{"formula": "R3m-phase InGaZnO4 doped on the In site at Si/(Si + In) = 25 at.% (3.1×10²¹ Si atoms/cm³)", "case": "crystal with Ga and Zn in separate layers, periodic array of neutral dopants, at the undoped r2SCAN lattice, no spin-orbit coupling", "xc": "TASK on r2SCAN geometries", "remark": "the same calculation in HSE06 missed its lab check", "Fermi level position above the VBM [eV]": 4.137, "blue shift of the absorption edge [eV]": 1.475, "electron Drude effective mass [m_0]": 0.716, "unscreened plasma frequency [eV]": 2.43}
{"formula": "SnO2 (P42/mnm) at a substitutional H doping level of 5.7×10²⁰/cm³ (1.04% of O positions)", "case": "periodic array of neutral dopants, at the undoped r2SCAN lattice, no spin-orbit coupling", "xc": "r²SCAN", "remark": "the same calculation in HSE06 missed its lab check", "Fermi level position above the VBM [eV]": 2.709, "blue shift of the absorption edge [eV]": 1.050, "electron Drude effective mass [m_0]": 0.385, "unscreened plasma frequency [eV]": 1.44}
{"formula": "heavily fluorine-doped ZnO (P63mc, 2.78% of the oxygen replaced, 1.2×10²¹ dopant atoms/cm³)", "case": "periodic array of neutral dopants, at the undoped r2SCAN lattice, no spin-orbit coupling", "xc": "r²SCAN", "remark": "the same calculation in HSE06 missed its lab check", "Fermi level position above the VBM [eV]": 2.376, "blue shift of the absorption edge [eV]": 1.281, "electron Drude effective mass [m_0]": 0.474, "unscreened plasma frequency [eV]": 1.85}
{"formula": "4H polytype of SiC (P6₃mc) with phosphorus substituted for 2.08% of its carbon atoms (1.0×10²¹ dopants per cm³)", "case": "periodic array of neutral dopants, site beside 4 Si (hexagonal), at the undoped r2SCAN lattice, site symmetry 3m, no spin-orbit coupling", "xc": "TASK on r2SCAN geometries", "remark": "the same calculation in HSE06 missed its lab check; another form is close in energy, and other methods may prefer it", "Fermi level position above the VBM [eV]": 3.198, "electron Drude effective mass [m_0]": 0.425, "unscreened plasma frequency [eV]": 1.81}